When Cu2CN2 in I4/mmm, no. 139 ((100) biaxial strain, ε = -0.75%) is calculated with WC, the cell volume per atom is 11.9 Å3/atom.